Computed values

MACE-MPA-0 (machine-learned potential) run on tetragonal Co5Al4Ge in P4/mmm, no. 123, +0.5% [001] uniaxial strain (remark: without LO-TO splitting) finished: highest Γ-point phonon frequency = 370 cm⁻¹
PET-OMAD-S (machine-learned potential) run on monoclinic SnSi3O8 in C2/m, no. 12 finished: incompressibility = 260 GPa
SOGGA11 run on SbRuO3 in R3c finished: atomic volume = 11.2 Å3/atom
PBEsol run on orthorhombic BeZnSe2 in Pna21, no. 33, external pressure of 3 GPa finished: ε_s = 8.7